Computed values

[DFT (PBEsol)] SrCaZn2Te2O10 [C2] (remark: doubtful: the cell and its end members may not have kept one structure): mixing energy relative to CaZnTeO₅ and SrZnTeO₅ in the C2/c structure = -0.403 meV atom⁻¹